Within hybrid DFT (HSE06), substitutional H on an O site (H_O) in low-density amorphous InGaZnO4 (5.24 g/cm³) (3-site average, local environment 2 In + 2 Zn) (remark: a learned potential made the glass; not checked against measurements) is found to have an Ea,min of the single hop from H on metal to hydroxyl, q = +1 of 1.50 eV and a lowest single-jump barrier, M–H → M′–H, charge +1 of 1.48 eV.